DFT results

a solute Ta atom at the coincidence boundary between the (0001) faces of Ru and Ti (most stable site, one solute atom per 1.01 nm², matched at 16:13 surface cells, rotated by 13.9°, Ti strained by 2.2% and 2.2%) was studied in r²SCAN (remark: an idealized interface, with no sites tried inside the Ti), where its distance between the tantalum solute and its closest ruthenium neighbor equals 2.66 Å, its QTAIM charge of the Ta solute equals 1.41 e, its Hirshfeld spin moment of the Ta solute equals 0.00 μ_B and its atomic volume of the Ta solute (Voronoi) equals 14.2 Å3. Within r²SCAN, Ta at the (20-21)[1-210] symmetric tilt grain boundary of hcp Ru (most stable site, one solute atom per 0.72 nm²) is found to have a distance between the tantalum solute and its closest ruthenium neighbor of 2.69 Å, a QTAIM charge of the Ta solute of 1.41 e and an atomic volume of the Ta solute (Voronoi) of 15.1 Å3. tantalum segregated at the Cu(111)∥Ru(0001) coincidence interface (most stable site, one solute atom per 0.72 nm², matched at 13:12 surface cells, rotated by 16.1°, Ru strained by -2.7% and -2.7%) was studied in r²SCAN (remark: an idealized interface, with no sites tried inside the Ru), where its distance between the tantalum solute and its closest ruthenium neighbor equals 2.49 Å, its distance between the tantalum solute and its closest copper neighbor equals 2.53 Å, its QTAIM charge of the Ta solute equals 1.24 e and its atomic volume of the Ta solute (Voronoi) equals 13.0 Å3. Ta substituting for Al at the Σ5 (310)[001] symmetric tilt grain boundary in CsCl-type RuAl (most stable site, one solute atom per 0.84 nm²) was studied in r²SCAN, where its distance between the tantalum solute and its closest ruthenium neighbor equals 2.58 Å, its distance between the tantalum solute and its closest aluminum neighbor equals 2.84 Å, its QTAIM charge of the Ta solute equals 1.42 e and its atomic volume of the Ta solute (Voronoi) equals 13.9 Å3.